First-principles data

When the cleavage of the Si–O bond by H3PO4 in water for the SiF3-OSiH3 cluster model of SiO2 (microsolvated with 1 extra H2O, 1 mol·L⁻¹ etchant, associative (via adduct)) is calculated with DLPNO-CCSD(T)/CBS//B3LYP-D4 plus ωB97M-V/SMD solvation (remark: this method missed its lab check), the Gibbs free energy of the fourth intermediate (adduct) relative to the separated reactants at 25 °C is 59.5 kJ mol⁻¹, the relative free energy ΔG of the Si–O bond-breaking transition state TS5 at 25 °C (separated reactants taken as zero) is 70.7 kJ mol⁻¹ and the relative Gibbs energy of the post-reaction complex (25 °C, separated reactants as zero) is 41.9 kJ mol⁻¹.

We ran LC-ωPBE-D3(BJ)/SMD//B3LYP-D4 on the aqueous cleavage of the Ge-O bond of GeF3-OSi(OH)3 (a cluster model of a silicate of Ge) by H3PO4 (3 further explicit waters, etchant at 1 mol/L, associative path) (remark: this method missed its lab check) and found that its Gibbs free energy of the fourth intermediate (adduct) relative to the separated reactants at 25 °C is -29.7 kJ mol⁻¹, its free energy of intermediate 5 (adduct) at 25 °C with respect to the separated reactants is -29.0 kJ mol⁻¹, its G_rel of the 6th TS (Ge–O bond scission, T = 25 °C, zero at separated reactants) is 3.3 kJ mol⁻¹ and its relative Gibbs energy of the post-reaction complex (25 °C, separated reactants as zero) is -14.2 kJ mol⁻¹.

When the aqueous cleavage of the Si-N bond of Si(NHSiH3)(NH2)2-NHSiH3 (a cluster model of silicon nitride) by water (3 further explicit waters, in pure water, associative path) is calculated with ωB97M-V/SMD//B3LYP-D4 (remark: this method missed its lab check), the Gibbs free energy of the fourth intermediate (adduct) relative to the separated reactants at 25 °C is 13.2 kJ mol⁻¹ and the free energy of intermediate 5 (adduct) at 25 °C with respect to the separated reactants is 18.1 kJ mol⁻¹.